{"compound": "monoclinic Ca₂Cs₂H₂Cl₃F", "space_group": "#12", "method": "r2SCAN", "energy difference ΔE with respect to the Fmmm ordered configuration [meV/atom]": -2.417}